Simulation summary

At the r2SCAN level, diffusion of Ru along the Σ11 (113)[11̄0] symmetric tilt GB in fcc Cu (remark: this method missed its lab check) shows a segregation energy, E_seg, with respect to the most stable bulk site in Cu (negative for attraction) of 0.00 eV.
At the RPBE level, interphase-boundary diffusion of H along the coincidence-matched Cu(111)/Ru(0001) interface (coincidence lattice with 13:12 surface cells, θ = 16.1°, ε(Ru) = -2.7%, -2.7%) (remark: the same calculation in r2SCAN missed its lab check; an idealized interface) shows a segregation energy, E_seg, with respect to the most stable bulk site in Cu (negative for attraction) of -0.39 eV.
At the PBEsol level, diffusion of Ti along the Cu(111)–β-Si₃N₄(0001) coincidence boundary (lattices matched 9:1 by surface cells, in-plane rotation 0°, Si₃N₄ lattice strained to fit by -0.3% and -0.3%) (remark: the same calculation in r2SCAN missed its lab check; an idealized interface) shows a segregation energy, E_seg, with respect to the most stable bulk site in Cu (negative for attraction) of -0.73 eV.
At the RPBE level, Cl diffusion along the coincidence interface of Cu(111) with C-terminated 3C-SiC(-1-1-1) (matched at 13:9 surface cells, rotated by 13.9°, SiC strained by -1.4% and -1.4%) (remark: the same calculation in r2SCAN missed its lab check; an idealized interface) shows a segregation energy, E_seg, with respect to the most stable bulk site in Cu (negative for attraction) of -0.97 eV.